First-principles data

Q: What does r2SCAN+rVV10 give for wurtzite ZnO with 25% Ca on the cation sublattice ((0001) film at -1% biaxial strain, one quasi-random Zn36Ca12O48 cell)?
A: The Zn effective coordination number is 4.0, the mean bond distance of Zn to its bonded neighbours is 1.973 Å, the Ca effective coordination number is 4.1, the mean bond distance of Ca to its bonded neighbours is 2.212 Å, the O effective coordination number is 3.7 and the mean bond distance of O to its bonded neighbours is 2.006 Å.

Q: What does r2SCAN+rVV10 give for rock salt ZnO with Cd on 16.7% of the cation sites (stress-free, one quasi-random Zn40Cd8O48 cell)?
A: The Zn effective coordination number is 5.9, the mean bond distance of Zn to its bonded neighbours is 2.139 Å, the Cd effective coordination number is 5.9, the mean bond distance of Cd to its bonded neighbours is 2.271 Å, the O effective coordination number is 5.8 and the mean bond distance of O to its bonded neighbours is 2.156 Å.

Task: estimate the r2SCAN+rVV10 result for wurtzite ZnO with 16.7% Mg on the cation sublattice ((0001) film at -1% biaxial strain, one quasi-random Zn40Mg8O48 cell).
Answer: Zn effective coordination number 4.0, mean bond distance of Zn to its bonded neighbours 1.962 Å, Mg effective coordination number 4.0, mean bond distance of Mg to its bonded neighbours 1.951 Å, O effective coordination number 4.0 and mean bond distance of O to its bonded neighbours 1.960 Å

Q: What does r2SCAN+rVV10 give for layered hexagonal (held flat) ZnO (clamped to the wurtzite phase's (0001) plane at -3% biaxial strain)?
A: The Zn effective coordination number is 3.0, the mean bond distance of Zn to its bonded neighbours is 1.807 Å, the O effective coordination number is 3.0 and the mean bond distance of O to its bonded neighbours is 1.807 Å.

Task: estimate the r2SCAN+rVV10 result for wurtzite Zn0.67Mg0.33O with 8.33% Sr on the cation sublattice (stress-free, one quasi-random Zn28Mg16Sr4O48 cell).
Answer: Zn effective coordination number 4.0, mean bond distance of Zn to its bonded neighbours 1.979 Å, Mg effective coordination number 4.0, mean bond distance of Mg to its bonded neighbours 1.974 Å, Sr effective coordination number 4.1 and mean bond distance of Sr to its bonded neighbours 2.332 Å

Task: estimate the r2SCAN+rVV10 result for layered hexagonal (held flat) ZnO with Ca on 8.33% of the cation sites (stress-free, one quasi-random Zn44Ca4O48 cell).
Answer: Zn effective coordination number 4.4, mean bond distance of Zn to its bonded neighbours 2.028 Å, Ca effective coordination number 4.9, mean bond distance of Ca to its bonded neighbours 2.225 Å, O effective coordination number 4.4 and mean bond distance of O to its bonded neighbours 2.039 Å

Q: What does r2SCAN+rVV10 give for wurtzite-structure Al0.67Sc0.33N containing 8.33 at.% zinc and 8.33 at.% titanium relative to total cations (stress-free, one quasi-random Al24Sc16Ti4Zn4N48 cell)?
A: The Zn effective coordination number is 3.9, the mean bond distance of Zn to its bonded neighbours is 2.051 Å, the N effective coordination number is 3.7 and the mean bond distance of N to its bonded neighbours is 1.958 Å.

Q: What does r2SCAN+rVV10 give for layered hexagonal (held flat) ZnO with Li on 4.17% of the cation sites and Ga on 4.17% of the cation sites (stress-free, one quasi-random Zn44Li2Ga2O48 cell)?
A: The Zn effective coordination number is 4.4, the mean bond distance of Zn to its bonded neighbours is 2.021 Å, the Li effective coordination number is 4.1, the mean bond distance of Li to its bonded neighbours is 2.022 Å, the Ga effective coordination number is 4.7 and the mean bond distance of Ga to its bonded neighbours is 1.929 Å.

Q: What does r2SCAN+rVV10 give for orthorhombic antipolar ZrO2 (space group No. 61, Pbca) containing zinc on 3.12% of its cation sites and charge-balancing oxygen vacancies on 1.56% of its O sites (stress-free, one quasi-random Zr31ZnO63 cell)?
A: The Zn effective coordination number is 5.8, the mean bond distance of Zn to its bonded neighbours is 2.144 Å, the Zr effective coordination number is 6.8, the mean bond distance of Zr to its bonded neighbours is 2.146 Å, the O effective coordination number is 3.4 and the mean bond distance of O to its bonded neighbours is 2.144 Å.

Task: estimate the r2SCAN+rVV10 result for Zn/Ti co-substituted Al0.67Sc0.33N in the layered hexagonal phase, kept flat, with cation-site fractions of 4.17% and 4.17%, respectively (stress-free, one quasi-random Al28Sc16Ti2Zn2N48 cell).
Answer: Zn effective coordination number 4.3, mean bond distance of Zn to its bonded neighbours 2.089 Å, N effective coordination number 4.5 and mean bond distance of N to its bonded neighbours 2.019 Å